PET-OMat-S (machine-learned potential) predicts that HgCd3SeTe3 in P3m1 has an E_f of -0.41 eV atom⁻¹.